* Y2ScAlO6 (R-3): PET-OMat-S (machine-learned potential) bulk modulus 142 GPa
* Zn4OTe3 (P-43m), +3% equibiaxial strain in (001): optB88-vdW energy relative to the unstrained cell 7.519 meV/atom, mean in-plane stress, positive in tension 1.515 GPa